Formula & Symmetry & System & Functional & Lattice energy in HSE06+MBD [kJ/mol] \\
\hline
monoclinic As4S3 & P2_1/m & scheme: MBD, parts: molecules & HSE06+MBD (on r2SCAN+rVV10's structures) & 75.1 \\